- Y₆Mg₅Sb (No. 65): DFT (r2SCAN) ε″ (interband, 3 eV) 11, ε″ (interband, 5 eV) 5.5